Computed values

We ran DFT (PBEsol) on Ti₆CN₅ (#2) and found that its electronic density of states near the Fermi level (within about 0.4 eV) is 0.377 states/eV per atom.
We ran r2SCAN+rVV10 on Cr₂FeRuN (#123) (remark: doubtful) and found that its electronic density of states near the Fermi level (within about 0.4 eV) is 1.078 states/eV per atom.
When Cu2NF (P-4m2) is calculated with DFT (PBE), the electronic density of states near the Fermi level (within about 0.4 eV) is 0.347 states/eV per atom.
We ran optB86b-vdW on TiTaSi₄ (#22) and found that its electronic density of states near the Fermi level (within about 0.4 eV) is 0.281 states/eV per atom.
When Zr₂TaC₂N (#139) is calculated with r2SCAN meta-GGA, the electronic density of states near the Fermi level (within about 0.4 eV) is 0.274 states/eV per atom.
We ran rev-vdW-DF2 on Vac_{Nb}⁰ (site 1 of 2) in ordered NbW₀.₅Mo₀.₅Se₄ (#25) (24-atom supercell) and found that its electronic density of states near the Fermi level (within about 0.4 eV) is 0.492 states/eV per atom.
We ran r2SCAN meta-GGA on ordered TiNiGe₀.₅Si₀.₅ (#11) (remark: doubtful: the average over energy may be far from the value at the Fermi level itself, and can even change the other way) and found that its electronic density of states near the Fermi level (within about 0.4 eV) is 0.489 states/eV per atom.
When Hf substituting for Zr in ZrCuSi2 (P4/nmm) (12.5% Hf) is calculated with BLYP, the electronic density of states near the Fermi level (within about 0.4 eV) is 0.422 states/eV per atom.
We ran DFT (PBEsol) on a vanadium atom occupying a Ta lattice site (site 2 of 2) in Ta₃WN₄ (#187) (on 1 of 12 sublattice sites) and found that its electronic density of states near the Fermi level (within about 0.4 eV) is 0.279 states/eV per atom.
We ran LAK on ordered Ta₀.₅Nb₀.₅P (#25) and found that its electronic density of states near the Fermi level (within about 0.4 eV) is 0.187 states/eV per atom.
When Vac_{Cd}⁰ in CdSnPAs (#160) (28-atom supercell) is calculated with DFT (PBEsol), the electronic density of states near the Fermi level (within about 0.4 eV) is 0.288 states/eV per atom.
When YAg2 (I4/mmm) is calculated with DFT-LDA, the electronic density of states near the Fermi level (within about 0.4 eV) is 0.395 states/eV per atom.
We ran DFT (PBEsol) on Hᵢ⁰ in L11 NiCu (#166) (32-atom supercell) (remark: doubtful) and found that its electronic density of states near the Fermi level (within about 0.4 eV) is 1.034 states/eV per atom and its electron spin polarization in an energy window around E_F is -11.78 %.
We ran r2SCAN+D3(BJ) on Br substituting for S (site 3 of 4) in NbW2S4Se2 (Cm) (1 in 12) (remark: doubtful) and found that its electronic density of states near the Fermi level (within about 0.4 eV) is 0.215 states/eV per atom.
We ran r2SCAN meta-GGA on Ga₂NAs (#160) and found that its electronic density of states near the Fermi level (within about 0.4 eV) is 0.123 states/eV per atom.
We ran DFT (PBEsol) on N_{O} (3-fold site) in SrCu₂O₃ (#65) (x_N = 5.56%) and found that its electronic density of states near the Fermi level (within about 0.4 eV) is 0.357 states/eV per atom.
We ran DFT-LDA on Vac_{Sb}⁰ (site 1 of 2) in CuSb₂AlTe₅ (#156) (36-atom supercell) (remark: doubtful: the average over energy may be far from the value at the Fermi level itself, and can even change the other way) and found that its electronic density of states near the Fermi level (within about 0.4 eV) is 0.376 states/eV per atom.
We ran r2SCAN meta-GGA on Mo_{Zr}⁰ (site 1 of 2) in Zr₄MoC₅ (#166) (30-atom supercell) and found that its electronic density of states near the Fermi level (within about 0.4 eV) is 0.261 states/eV per atom.
We ran DFT (PBE) on S_{Sb} (next to 1 Cd and 3 Sn) in CdSnSb₂ (#160) (on 1 of 14 sublattice sites) and found that its electronic density of states near the Fermi level (within about 0.4 eV) is 0.324 states/eV per atom.
When Hf_{Ta} (site 2 of 3) in Ta₃Nb₃As₂P₄ (#8) (x_Hf = 16.7%) is calculated with rev-vdW-DF2, the electronic density of states near the Fermi level (within about 0.4 eV) is 0.295 states/eV per atom.
We ran r2SCAN meta-GGA on Co_{Pt} in FePtPdNi (#47) (x_Co = 25%) and found that its electronic density of states near the Fermi level (within about 0.4 eV) is 0.584 states/eV per atom, its electron spin polarization in an energy window around E_F is -56.11 %, its net spin magnetisation per cell is 21.07 Bohr magnetons and its largest atomic spin magnetic moment is 3.374 Bohr magnetons.
When Vac_{Y}⁰ in YRh₂ (#227) (24-atom supercell) is calculated with r2SCAN meta-GGA, the electronic density of states near the Fermi level (within about 0.4 eV) is 0.707 states/eV per atom.
We ran DFT (PBE) on WC-type tungsten mononitride and found that its electronic density of states near the Fermi level (within about 0.4 eV) is 0.509 states/eV per atom.
We ran DFT (PBEsol) on Vac_{I}⁰ in La₂Al₂I (#194) (30-atom supercell) and found that its electronic density of states near the Fermi level (within about 0.4 eV) is 0.594 states/eV per atom.
We ran DFT (PBE) on B1 zirconium nitride and found that its electronic density of states near the Fermi level (within about 0.4 eV) is 0.325 states/eV per atom.
We ran DFT (PBE) on Zn_{Al} in Li₂PdAl (#216) (on 1 of 8 sublattice sites) and found that its electronic density of states near the Fermi level (within about 0.4 eV) is 0.378 states/eV per atom.
When In_{Ag} in B11 TiAg (#129) (x_In = 6.25%) is calculated with LAK, the electronic density of states near the Fermi level (within about 0.4 eV) is 0.473 states/eV per atom.
We ran LAK on IrPdGe (#129) and found that its electronic density of states near the Fermi level (within about 0.4 eV) is 0.545 states/eV per atom.
When ordered Cs₀.₅Rb₀.₅SbO₃ (#225) is calculated with DFT (PBEsol), the electronic density of states near the Fermi level (within about 0.4 eV) is 0.184 states/eV per atom.
We ran r2SCAN meta-GGA on TaWCN (#25) and found that its electronic density of states near the Fermi level (within about 0.4 eV) is 0.080 states/eV per atom.
When ordered Si₀.₅Ge₀.₃Sn₀.₂ (#160) is calculated with DFT (PBEsol), the electronic density of states near the Fermi level (within about 0.4 eV) is 0.080 states/eV per atom.
We ran DFT (PBEsol) on Ga_{Al} (14-fold site) in Ni₃CuAl₄ (#166) (x_Ga = 25%) and found that its electronic density of states near the Fermi level (within about 0.4 eV) is 0.334 states/eV per atom.